Simulation summary

Q: What does r2SCAN give for orthorhombic Ba₃O₁₀Zn₇ (Cmc2₁, No. 36)?
A: The density is 6.23 g/cm³, the energy above competing phases is 35 meV/atom and the cohesive energy is 4.22 eV/atom.

Task: estimate the r2SCAN result for hexagonal B₈MoNb₃ (P6/mmm, No. 191).
Answer: density 7.00 g/cm³, energy above competing phases 55 meV/atom, cohesive energy 6.84 eV/atom and states at Fermi level 0.32 per eV per atom

Experimentally, CaAl2O4 (orthorhombic) has a density of 2.98 g/cm³ (single crystal).
Task: estimate the r2SCAN result for CaAl2O4 (Fd-3m).
Answer: density 3.49 g/cm³, energy above competing phases 148 meV/atom and cohesive energy 6.13 eV/atom

Q: What does r2SCAN give for rhombohedral Co₃CuNi₃Si₁₄ (R3, No. 146)?
A: The density is 5.00 g/cm³, the energy above competing phases is 34 meV/atom, the cohesive energy is 4.97 eV/atom and the states at Fermi level is 0.12 per eV per atom.

Q: What does r2SCAN give for cubic Cu₃S₄Zn (P-43m, No. 215)?
A: The density is 4.48 g/cm³, the energy above competing phases is 45 meV/atom, the cohesive energy is 3.54 eV/atom and the states at Fermi level is 0.72 per eV per atom.

Task: estimate the r²SCAN+rVV10 result for monoclinic La₆O₁₆ (C2/m, No. 12).
Answer: density 5.77 g/cm³, energy above competing phases 62 meV/atom and cohesive energy 5.79 eV/atom

Task: estimate the r2SCAN result for cubic TiW (Fd-3m, No. 227).
Answer: density 11.93 g/cm³, cohesive energy 6.34 eV/atom and states at Fermi level 1.38 per eV per atom

Task: estimate the r²SCAN+rVV10 result for orthorhombic Zn₅(CN₂)₄(OH)F (Imm2, No. 44).
Answer: density 3.40 g/cm³ and cohesive energy 4.65 eV/atom

Q: What does r2SCAN give for monoclinic BaIn₄Se₇ (Pc, No. 7)?
A: The density is 5.06 g/cm³, the energy above competing phases is 35 meV/atom and the cohesive energy is 3.44 eV/atom.

Task: estimate the r²SCAN+rVV10 result for rhombohedral Ag₂Pb₂SeTe₂ (R-3m, No. 166).
Answer: density 8.11 g/cm³, energy above competing phases 20 meV/atom and cohesive energy 3.24 eV/atom

Task: estimate the r2SCAN result for cubic LaO₄Pd₃ (Pm-3n, No. 223).
Answer: density 8.38 g/cm³, energy above competing phases 31 meV/atom, cohesive energy 4.99 eV/atom and states at Fermi level 0.39 per eV per atom

Q: What does r2SCAN give for rhombohedral Ac₄AsS₃ (R-3m, No. 166)?
A: The density is 7.56 g/cm³, the energy above competing phases is 5 meV/atom, the cohesive energy is 5.41 eV/atom and the states at Fermi level is 0.41 per eV per atom.

Task: estimate the optB86b-vdW result for orthorhombic BF₇S (Pnma, No. 62).
Answer: density 2.52 g/cm³ and energy above competing phases -49 meV/atom

Q: What does r2SCAN give for tetragonal Ga₆NiSr (P4/mmm, No. 123)?
A: The density is 6.42 g/cm³, the energy above competing phases is 16 meV/atom, the cohesive energy is 3.35 eV/atom and the states at Fermi level is 0.26 per eV per atom.

Task: estimate the r2SCAN result for monoclinic CoNiSi (C2/m, No. 12).
Answer: density 7.61 g/cm³, energy above competing phases 79 meV/atom, cohesive energy 5.03 eV/atom and states at Fermi level 0.54 per eV per atom

Measurements on InTe (I4/mcm) find a density of 6.29 g/cm³ (298 K).
Task: estimate the r2SCAN result for InTe (P63/mmc).
Answer: density 5.36 g/cm³ and energy above competing phases -54 meV/atom

Task: estimate the r²SCAN+rVV10 result for orthorhombic B₄NbSc₂ (Imm2, No. 44).
Answer: density 4.78 g/cm³, energy above competing phases 96 meV/atom, cohesive energy 6.51 eV/atom and states at Fermi level 0.46 per eV per atom

Q: What does r2SCAN give for tetragonal B₄Os₄Pr (P4₂/n, No. 86)?
A: The density is 13.59 g/cm³, the energy above competing phases is -34 meV/atom and the states at Fermi level is 0.70 per eV per atom.

Measurements on O3TeZn (Pbca) find a density of 5.31 g/cm³ (experimental, not X-ray density).
Q: What does r²SCAN+rVV10 give for orthorhombic O₃TeZn (Pbca, No. 61)?
A: The density is 5.70 g/cm³, the energy above competing phases is 1 meV/atom and the cohesive energy is 3.92 eV/atom.

Task: estimate the r2SCAN result for orthorhombic CuNd₃O (Cmcm, No. 63).
Answer: density 7.47 g/cm³, energy above competing phases 21 meV/atom and states at Fermi level 0.72 per eV per atom

Task: estimate the r2SCAN result for rhombohedral O₁₂Sc₆W (R-3, No. 148).
Answer: density 3.84 g/cm³ and cohesive energy 6.72 eV/atom

Q: What does r2SCAN give for tetragonal CHfN₃Sc₂Ta (P4mm, No. 99)?
A: The density is 9.24 g/cm³, the energy above competing phases is 36 meV/atom, the cohesive energy is 7.30 eV/atom and the states at Fermi level is 0.17 per eV per atom.

Q: What does r²SCAN+U give for monoclinic MoO₄Pb₂ (Pc, No. 7)?
A: The density is 8.15 g/cm³ and the energy above competing phases is 50 meV/atom.

Q: What does r²SCAN+rVV10 give for Cs6Ta5ReOCl2F32 (P1)?
A: The density is 4.96 g/cm³, the energy above competing phases is 37 meV/atom and the cohesive energy is 5.18 eV/atom.